Simulation summary

compound, space group, case, functional, plasma energy of the free electrons [eV]
F2Mo3O7, Amm2, -, "r2SCAN, from the optical spectrum", 3.61
Ba3Cd3Mg2, P6_3/mcm, -, "r2SCAN, from the optical spectrum", 2.32
Na3O7W2, Cmc2_1, "wavelength: 633, thickness: 10", "PBEsol, from the optical spectrum", 2.76
Bi2CdO, Pmna, "wavelength: 633, thickness: 10", "r2SCAN, from the optical spectrum", 1.17
P3Se10Tb12, R-3m, -, "r2SCAN, from the optical spectrum", 3.30
O4Sc3, Fd-3m, -, "r2SCAN, from the optical spectrum", 2.82
Ca7LaPt2, C2/m, "wavelength: 633, thickness: 10", "r2SCAN, from the optical spectrum", 2.08
Ca3S5Sc2, P6_3/mmc, -, "r2SCAN, from the optical spectrum", 1.93
Ba4O4Sr, R-3m, -, "r2SCAN, from the optical spectrum", 2.10
LiIn3Ta2O6, P63/mcm, -, "r2SCAN+rVV10, from the optical spectrum", 3.85
As2S4Tm5, P2/m, "wavelength: 1064, thickness: 10", "r2SCAN, from the optical spectrum", 3.13
C18La5Sr4, C2/m, -, "r2SCAN, from the optical spectrum", 3.36